According to harmonic transition-state theory on optB88-vdW//rev-vdW-DF2, the surface reaction Al(C₂H₅)₂* + RhF₆* ⟶ Al(C₂H₅)₂F* + RhF₅* on the Al/Rh-terminated RhAl(110) slab (remark: the same calculation in rev-vdW-DF2 missed its lab check on barriers; only an estimate, as no saddle converged) has a log10(k_rev/s⁻¹) at 300 °C, per site at unit coverages of -25.0.
At the r2SCAN+rVV10 level, monoclinic (P21/c) HfO2 with Ta on 3.12% of the cation sites and N on 1.56% of the anion sites (stress-free, one quasi-random Hf31TaO63N cell) shows a Z*(Ta), mean of 5.94 e, a Z*(Hf), mean of 5.15 e, a Z*(O), mean of -2.58 e and a Z*(N), mean of -3.16 e.
According to r²SCAN, the Σ77 (645)[11-2] symmetric tilt grain boundary in fcc Cu has a minimum Cu-Cu distance of 2.33 angstrom.
According to r2SCAN+rVV10, a free-standing (101) film of 5 cation layers cut from tetragonal (P42/nmc) ZrO2 (indexed on a 3.6 × 3.6 × 5.2 Å cell, 1×2 cell, bare) (remark: not checked against measurements) has a surface energy (mean of both faces) of 1.44 J m⁻², a ΔE vs. bulk monoclinic (P21/c) of 470.2 meV per cation, a bulk energy of the parent phase with respect to monoclinic P21/c bulk of 60.9 meV per cation and an abs(E_vac(top face) − E_vac(bottom face)) of 0.00 eV.
At the r2SCAN-D4//ωB97X-D3(BJ) level, dissociative attachment (e + CdCl → Cd + Cl⁻, gas phase) (remark: not checked against measurements) shows a thermodynamic threshold energy at 0 K of -1.45 eV.
According to transition-state theory on r2SCAN+rVV10 (no better than guessing on published processes), the initial uptake of (cyclopentadienyl)tris(dimethylamido)hafnium after the inhibitor 2,2,6,6-tetramethyl-3,5-heptanedione (enol) (100 Pa; a full layer wherever it stays) on clean W(110) compared with amorphous SiO₂ with an OH density of 4.1 nm⁻² (precursor supplied at 10 Pa) (remark: this method missed its lab check on sticking probabilities; first steps on ideal surfaces, not a film's selectivity; one patch of a glass that a learned potential made; the slab has a lower form; this approach missed its lab check on selectivity; uptake on SiO2 may be too low; uptake on W(110) is rough) has a log10[uptake rate on W(110) / uptake rate on SiO₂] at 150 °C of -13.8, a log10[uptake rate on W(110) / uptake rate on SiO₂] at 250 °C of 2.1 and a log10[uptake rate on W(110) / uptake rate on SiO₂] at 350 °C of 1.6.
According to r2SCAN-D4//ωB97X-D3(BJ), the reactant complex of the gas-phase ligand exchange Pt(acac)2 + AlH(CH3)2 → PtH(acac) + Al(acac)(CH3)2 (singlet; acac: acetylacetonate) (remark: not checked against measurements) has an enthalpy at 298 K with respect to the infinitely separated reactants of -69.2 kJ mol⁻¹.
At the r²SCAN level, the (111) surface of NbC (Fm-3m) (15.5 Å slab, relaxed in the 1×1 cell, cut between atomic planes 1.29 Å apart, with C outermost on one side and Nb on the other, on the side cut with C outermost, for the outermost C atom) shows an outward displacement from the ideal bulk position of -0.20 angstrom, an in-plane displacement from the bulk position of 0.00 angstrom, a QTAIM atomic charge of -1.18 e and a d_min(C-Nb) of 2.066 angstrom.
According to LAK on r2SCAN geometries, a Ga atom (neighbours O at 1.82, 1.85 and 1.86 Å; nearest metal Ga at 3.04 Å; 1.83 Å from the defect) with the most spin in its sphere at an O vacancy holding one H (charge 0; as H on metal; the missing O was bonded to 1 Ga and 3 Zn; nearest metals Zn at 1.4 Å, Ga at 1.8 Å, Ga at 3.2 Å, Zn at 3.4 Å and Ga at 3.6 Å) in amorphous In-Ga-Zn oxide (In:Ga:Zn = 1:3:2) (remark: a learned potential made the glass; this form is never the stable one in HSE06) has a s-orbital spin population in the atom's PAW sphere of 0.082 electrons, an atomic p spin population (PAW sphere) of 0.097 electrons and a d component of the site-projected spin magnetisation (PAW sphere) of 0.006 electrons.
At the HSE06 on r2SCAN geometries level, a Ga atom (neighbours O at 1.89, 1.89, 1.91 and 1.93 Å; nearest metal Ga at 3.03 Å; 4.75 Å from the defect) at an O vacancy (charge +1; the missing O was bonded to 2 Ga and 1 Zn; nearest metals Ga at 1.7 Å, Ga at 2.5 Å, Zn at 2.8 Å, Ga at 3.4 Å and Ga at 3.6 Å) in amorphous ternary oxide containing gallium and zinc in a mole ratio of 5 to 1 (remark: not checked against measurements; a learned potential made the glass; it may ionize in a larger cell; this method's Ga and In couplings were 30 to 70% too small in two measured radicals; the isotropic part lacks core polarization; this form is never the stable one in HSE06) shows an A_iso(⁶⁹Ga) of 717 MHz, a ⁶⁹Ga hyperfine tensor principal component with the smallest absolute value of 690 MHz, a principal value of A(⁶⁹Ga) with the second-largest magnitude of 694 MHz and a ⁶⁹Ga hyperfine coupling A_zz (largest-magnitude principal value) of 769 MHz.
According to r²SCAN, Ge migration by the vacancy mechanism in alpha-Ti (P63/mmc) (path: the lowest for long-range travel within one plane, on Ti's site, paired with a vacancy of Ti) has an activation energy for migration of 0.98 eV.
According to RPBE on rescaled r2SCAN geometries, an unsupported nanowire of diameter 0.78 nm with its axis along [110], made of tetragonal NbP (No. 109) (14-atom Nb₇P₇ repeat unit, axial transport at 300 K) (remark: not checked against measurements) has a Sharvin conductance at a Fermi-level offset of -0.2 eV of 5.09 G₀, a Sharvin conductance at a Fermi-level offset of -0.1 eV of 3.86 G₀, a Sharvin conductance at a Fermi-level offset of +0.1 eV of 3.79 G₀ and a Sharvin conductance at a Fermi-level offset of +0.2 eV of 3.23 G₀.
At the PBEsol + non-self-consistent spin-orbit coupling on rescaled r2SCAN geometries level, an unsupported (110) film with a thickness of 0.23 nm, made of cubic Nb (No. 229) (number of atomic layers N = 1) shows a density of states at the Fermi level of 1.77 states/(eV atom).
According to ωB97X-D3(BJ), gaseous GaH2Cl⁺ (doublet, cation of: chlorodihydridogallium) has a zero-point energy correction of 0.322 eV.
According to HSE06, oxygen interstitial near the heterointerface of an amorphous SiO₂ film on amorphous InGaZnO₄ (within amorphous SiO₂, 1.6 Å off interface 2, attached to 2 O in charge state q = +2, to 2 Si in charge state q = -2) (remark: one site in one model; one charge is only metastable; not converged with the cell's size; its depth differs with its charge; this method missed its lab check) has an E(+1/0) − E_V, with E_V of amorphous InGaZnO₄ of -0.44 eV, a trap depth below the conduction band of amorphous InGaZnO₄, +1/0 transition of 3.07 eV, an E(+1/0) − E_V, with E_V of amorphous SiO₂ of 0.61 eV and a trap depth below the conduction band of amorphous SiO₂, +1/0 transition of 6.87 eV.
According to r²SCAN, tetragonal (P42/nmc) HfO₂ with uncompensated O vacancies on 1.56% of the O sites (σ = 0, Hf₃₂O₆₃ supercell) (remark: the same calculation in r2SCAN+rVV10 missed its lab check) has a relative energy with respect to the ferroelectric Pca2_1 phase of 79.1 meV per formula unit.
At the RPBE level, As substituting for Si at the coincidence interface of C54 TiSi2(001) with Ti-terminated TiN(111) (a single solute atom per 1.38 nm², 7:19 in-plane cell ratio, misoriented by 4.2°, TiN strained -3.1%/-3.6%, shortest axis taken as a and longest as c) (remark: the same calculation in r2SCAN missed its lab check; an idealized interface, with no sites tried inside the TiN; the host has moments that may be an artifact; the interface was relaxed in a higher electronic state; the conductor would break within itself first) shows a free-surface minus interface segregation energy per solute atom (Rice-Wang, negative = embrittling), with the solute on the TiN fracture surface of -1.26 eV.
According to r²SCAN, the P_C–Cᵢ center in 4H-SiC (4H polytype, charge -1, C1 symmetry, local vibrational mode: the highest of 2, an asymmetric C-C-Si stretch) has a mode kinetic energy fraction on the defect C of 0.66, a fractional contribution to the mode kinetic energy from one C neighbor 1.47 Å from the defect's C of 0.27, a squared amplitude of the normalized mass-weighted eigenvector on a Si atom 1.70 Å from the defect C of 0.05 and an inclination to the c axis of the motion of the carbon atom in the defect of 68 deg.
At the r²SCAN level, interfacial Ta in the Cu(111)/Si₃N₄(0001) coincidence interface (beta polymorph of Si₃N₄) (0.50 nm² of interface per solute atom, surface cell ratio 9:1, relative rotation 0°, residual Si₃N₄ strain -0.3% / -0.3%) (remark: not checked against measurements; an idealized interface, with no sites tried inside the Si3N4) shows a ΔE_seg for the most stable segregation site, bulk Cu substitutional reference (negative = attractive) of -0.67 eV.
At the r²SCAN level, an In atom (bonded to 5 O at 2.06 to 2.44 Å) in amorphous In-Ga-Zn-O (In:Ga:Zn = 3:2:1) (no defects, quench #2) (remark: such values missed their lab check, which had only other elements; a learned potential made the glass; the sign means little, as η is near 1) shows a ¹¹⁵In quadrupolar coupling constant C_Q of 205 MHz and an asymmetry parameter η of the electric field gradient tensor of 0.93.
At the B2GP-PLYP-D3(BJ)//ωB97X-D3(BJ) level, the gas-phase dissociative ionization e⁻ + Ru(MeCp)(NH2) → Ru(NH2) + MeCp⁺ + 2 e⁻ (remark: not checked against measurements; a ground state's spin is unsure) shows a thermodynamic threshold energy at 0 K of 12.72 eV.
According to ωB97M-V//r2SCAN+rVV10, the reaction O-H* + MoF6 → O-MoF5* + HF on amorphous Ta2O5 with 4.7 OH per nm² (1.27 nm² cell) (remark: r2SCAN+rVV10 missed its lab check on barriers; a lower path may exist; a proton moves first, over the path's highest saddle; includes a surface proton's move; one patch of a glass that a learned potential made; other bonds change too; the slab has a lower form) has a reaction barrier from the adsorbed state of 0.06 eV.
At the ωB97X-D3(BJ) level, gaseous AuMe3(PMe3) (name: trimethyl(trimethylphosphine)gold) shows a Hirshfeld charge of the gold atom of 0.38 e, a minimum Hirshfeld partial charge on any one CH3 ligand of -0.25 e, a q_max (Hirshfeld, single CH3 ligand) of -0.18 e and a Hirshfeld charge on the trimethylphosphine ligand of 0.30 e.
At the ωB97M-V//ωB97X-D3(BJ) level, Cl + GeH₄ → HCl + GeH₃ (abstraction, gas phase) shows an enthalpy change of the reaction at 298 K of -76.5 kJ mol⁻¹, a ΔG_rxn (100 °C, 1 bar) of -89.3 kJ mol⁻¹, a ΔG_rxn (200 °C, 1 bar) of -92.8 kJ mol⁻¹, a ΔG_rxn (300 °C, 1 bar) of -96.2 kJ mol⁻¹ and a ΔG_rxn (400 °C, 1 bar) of -99.6 kJ mol⁻¹.